First-principles data

According to r²SCAN, CuLaSrS3 [Pnma, no. 62] has a lattice thermal conductivity κ_a at 300 K from r2SCAN BTE calculations of 2.15 W/mK, a lattice thermal cond. κ_latt ∥ b (T = 300 K, r2SCAN, Boltzmann eq.) of 2.78 W/mK, a c-axis κ_lat at 300 K from first-principles Boltzmann transport (r²SCAN) of 2.01 W/mK, a r2SCAN BTE mean free path Λ_50 at 50% thermal conductivity accumulation at 300 K of 25.8 nm, an isotopically pure average lattice thermal conductivity at 300 K (r2SCAN, BTE) of 2.32 W/mK and a four-phonon (4ph) share of scattering among the phonons responsible for heat transport at 300 K from the Peierls–Boltzmann equation in r2SCAN of 6.4 %. At the r2SCAN, with a whole hole level, SOF2 [P21, no. 4] (element: S, hole: whole) shows a S K-edge energy at the first inflection point (full core hole) of 2476.6 eV, a position of the lowest-energy peak in the sulfur K-edge X-ray absorption spectrum calculated with a full 1s core hole of 2477.1 eV, a cross-section σ at the first sulfur K-edge NEXAFS peak with a full 1s hole of 0.735 Mb and a position of the most intense feature in the sulfur K-edge spectrum calculated with a full 1s hole of 2477.1 eV. At the r²SCAN level, Fe4CoCu [P3m1] shows a net spin moment of 2.11 μ_B/atom. According to an optimally tuned hybrid (PBE-based), tetragonal ADA (NH6AsO4) has a tuned short-range Hartree–Fock exchange fraction of 31.4 % and a WF spread Ω for the orbital used to tune the hybrid of 3.84 Å². According to r2SCANh, of the electrons alone, at long wavelengths, Nb3ScO6 [R-3c, no. 167] has a Δn of 1.149 and an index of refraction of 2.977. According to r2SCAN+rVV10, the (110) surface of TlAgTe2 [I-42d] has an E_surf of 0.34 J/m2. According to r2SCAN+rVV10, ScBiO4 [Cmmm, no. 65] has a mean atomic volume of 12.8 Å^3/atom. At the HSE level, Y3Pb2SbTe8 [C2/m, no. 12] shows a calculated lowest direct bandgap of 2.00 eV and a calculated E_g^SOC of 1.33 eV. According to Boltzmann equation in PET-MAD, on a structure that the potential relaxed and DFT didn't, CaTiCl6 [P321] (temperature: 300) has an average κ_L at 300 K (MLIP, BTE) of 0.82 W/mK, a phonon thermal conductivity in the direction of highest conductivity at 300 K from Boltzmann transport calculations with an ML potential of 0.98 W/mK, a phonon thermal conductivity κ_ph in the direction where it is lowest, from the Boltzmann equation with an ML potential at 300 K of 0.75 W/mK, a MLIP-based Boltzmann-transport lattice thermal conductivity anisotropy (highest/lowest direction) at 300 K of 1.30, a direction-averaged LTC in the isotopically pure limit at 300 K (MLP-based phonon BTE) of 0.83 W/mK and a MLIP-predicted mean relative line width of the phonon modes at 300 K from the Peierls-Boltzmann equation of 5.16 %. According to r²SCAN, the (0001) surface of InTiNb2O6 [P63/mcm] has an E_surf of 0.29 J/m2. According to r²SCAN, Mn3MgLi2GeAs2 [Cmme, no. 67] has a modulus of elasticity in shear of 37 GPa and a Young's modulus of elasticity of 89 GPa. According to r2SCAN+rVV10, Ru5Ag3Te10 [P21/c, no. 14] has a mass density of 8.76 g cm⁻³, a decomposition energy ΔE_d (compound minus competing phases) of 184 meV atom⁻¹, a cohesive energy of 3.94 eV per atom and a density of states at the Fermi level of 0.23 per eV per atom. At the r²SCAN level, Be2GaC [R-3m] shows a net spin moment of 0.00 μ_B/atom. According to HSE, NaSmGeO4 [Pnma] has an E_f of -2.52 eV per atom. According to HSE, γ′-GaSe has an E_f of -0.69 eV per atom. In experiments on GaSe (phase not stated), the formation enthalpy is -38.5 kcal/mol (298 K). At the r2SCAN+rVV10 level, B6O7N5H11 (0 1 0) [P-1, no. 2] shows an ionisation energy of 6.49 eV.